Calculated properties

[HSE06 ΔSCF on r2SCAN+rVV10 geometries] β-Si3N4(0001):F,NH (6.0 and 6.0 nm⁻²), Cl atom (bonded to Al; accepting an H bond from N) of intact adsorbed AlMe2Cl, coverage 0.67 per nm² (remark: its lab check passed, but had no case like this): Cl 2p3/2 core ionization energy (relative to the vacuum level of the surface with no adsorbate, calibrated using one experimental peak) = 204.00 eV
[HSE06 ΔSCF on r2SCAN+rVV10 geometries] OH/H-terminated AlN(10-10) (one OH on each top-layer Al, one H on each top-layer N), Cl atom (bonded to Zr; one of 4 alike) of intact adsorbed ZrCl4, coverage 1.08 per nm² (remark: its lab check passed, but had no case like this; the surface is metastable, as it has a lower form): Cl 2p3/2 core ionization energy (relative to the vacuum level of the surface with no adsorbate, calibrated using one experimental peak) = 203.20 eV
[PBEsol ΔSCF on r2SCAN+rVV10 geometries] bare Al(111), Cl atom (bonded to Al of the surface) of reacted SiHCl3 (split into Cl2HSi (on Al) and Cl (on Al)), coverage 0.91 per nm² (remark: its lab check passed, but had no case like this; other products may be lower): Cl 2p3/2 binding energy (referenced to the Fermi level, calibrated to one measured line) = 198.25 eV
[HSE06 ΔSCF on r2SCAN+rVV10 geometries] clean (010) surface of β-Ga2O3, Cl atom (bonded to Hf; Cl-Hf 2.36 Å) of intact adsorbed HfCl4, coverage 0.73 per nm² (remark: its lab check passed, but had no case like this; the surface is metastable, as it has a lower form; at best metastable, as a reacted form is lower; a bond of the surface opens): Cl 2p3/2 core ionization energy (relative to the vacuum level of the surface with no adsorbate, calibrated using one experimental peak) = 204.10 eV
[RPBE ΔSCF on r2SCAN+rVV10 geometries] Ir(111), with a quarter layer of O in fcc hollows (2×2), Cl atom (bonded to Al) of intact adsorbed AlMeCl2, coverage 0.98 per nm² (remark: its lab check passed, but had no case like this; at best metastable, as a reacted form is lower): Cl 2p3/2 binding energy (referenced to the Fermi level, calibrated to one measured line) = 198.14 eV
[HSE06 ΔSCF on r2SCAN+rVV10 geometries] non-crystalline HfO2 carrying 6.7 OH per nm² of surface, Cl atom (in AlCl2; bonded to Al) of the adsorbed product of the step O-H* + AlCl3 → O-AlCl2* + HCl, coverage 0.84 per nm² (remark: its lab check passed, but had no case like this; one small patch, and a learned potential made the glass; the product may have lower forms): Cl 2p3/2 core ionization energy (relative to the vacuum level of the surface with no adsorbate, calibrated using one experimental peak) = 203.50 eV
[HSE06 ΔSCF on r2SCAN+rVV10 geometries] Ge(100)-2×1 surface saturated with H–Ge–Ge–OH dimers, all oriented the same way within a row, Cl atom (bonded to Ge of the surface) of reacted BCl3 (split into BCl2HO (with OH from the slab, with no bond to the surface) and Cl (on Ge)), coverage 0.78 per nm² (remark: its lab check passed, but had no case like this; other products may be lower): Cl 2p3/2 core ionization energy (relative to the vacuum level of the surface with no adsorbate, calibrated using one experimental peak) = 203.29 eV
[r2SCAN ΔSCF on r2SCAN+rVV10 geometries] hydroxyl-covered hexagonal La2O3(0001) bearing 10.0 OH groups per square nanometer, Cl atom (in AlCl2; bonded to Al; accepting an H bond from O; one of 2 alike) of the adsorbed product of the step O-H* + AlCl3 → O-AlCl2* + HCl, coverage 0.83 per nm² (remark: its lab check passed, but had no case like this; one of several forms of this termination; the surface is metastable, as it has a lower form; the product may have lower forms; a little less sure, as it converged slowly): Cl 2p3/2 core ionization energy (relative to the vacuum level of the surface with no adsorbate, calibrated using one experimental peak) = 203.02 eV
[RPBE ΔSCF on r2SCAN+rVV10 geometries] bare (0001)-oriented cobalt surface, Cl atom (bonded to 3 Co of the surface) of the adsorbed product of the step WCl5 → WCl4* + Cl*, coverage 1.19 per nm² (remark: its lab check passed, but had no case like this; the program warned about the relaxation's electronic state; the product may have lower forms): Cl 2p3/2 binding energy (referenced to the Fermi level, calibrated to one measured line) = 198.61 eV
[PBEsol ΔSCF on r2SCAN+rVV10 geometries] hydroxylated (-111) face of monoclinic-phase ZrO2 bearing 4.5 bridging OH groups per square nanometer, Cl atom (bonded to Al) of intact adsorbed AlCl3, coverage 0.75 per nm² (remark: its lab check passed, but had no case like this; a bond of the surface opens): Cl 2p3/2 core ionization energy (relative to the vacuum level of the surface with no adsorbate, calibrated using one experimental peak) = 202.75 eV
[r2SCAN ΔSCF on r2SCAN+rVV10 geometries] α-quartz SiO2(0001) with 9.7 geminal silanols per nm², Cl atom (in Cl5Si2; bonded to Si; one of 5 alike) of the adsorbed product of the step O-H* + Si2Cl6 → O-Si(SiCl3)Cl2* + HCl (SiCl3 = trichlorosilyl), coverage 0.70 per nm² (remark: its lab check passed, but had no case like this; the product may have lower forms): Cl 2p3/2 core ionization energy (relative to the vacuum level of the surface with no adsorbate, calibrated using one experimental peak) = 205.96 eV
[HSE06 ΔSCF on r2SCAN+rVV10 geometries] pristine (101) facet of anatase TiO2, Cl atom (in Cl3Si; bonded to Si) of reacted SiCl4 (split into Cl3Si (on O and Ti) and Cl (on Ti)), coverage 0.86 per nm² (remark: its lab check passed, but had no case like this; other products may be lower): Cl 2p3/2 core ionization energy (relative to the vacuum level of the surface with no adsorbate, calibrated using one experimental peak) = 205.56 eV